Simulation summary

## MoSi5C6 in P3m1
DFT-LDA results
average volume per atom: 10.6 Å³ per atom

## ordered AlTe0.5S0.5 in R3m
OFR2 results
average volume per atom: 21.9 Å³ per atom

## Rh2CuTi3 in Cmmm
r2SCAN+rVV10 results
average volume per atom: 14.4 Å³ per atom

## Fr2TlScCl6 in Fm-3m
HSE06 hybrid DFT results
average volume per atom: 35.1 Å³ per atom

## SrNbNO2 in I4cm, uniaxially strained by -1% along [110]
r2SCAN0 results
average volume per atom: 13.2 Å³ per atom

## InAl2N3 in Imm2, +2.4% biaxial strain in the (001) plane
PET-MAD-S 1.6 (machine-learned potential) results
average volume per atom: 12.2 Å³ per atom

## GeSiN2O in Cm
r2SCAN meta-GGA results
average volume per atom: 12.8 Å³ per atom

## MgSrF2 in R-3m
vdW-DF3-opt1 results
average volume per atom: 18.6 Å³ per atom